Sb at the Σ3 (111)[1-10] symmetric tilt grain boundary in fcc Cu (one solute atom per 0.66 nm²) was studied in r2SCAN meta-GGA (remark: only its sign was checked against measurements), where its Rice-Wang ΔW_sep per solute, most favorable free-surface site on either side of the fracture (< 0 embrittling) equals -1.97 eV and its change in work of separation per unit area (solute at its most stable site on either fracture surface) equals -0.48 J/m².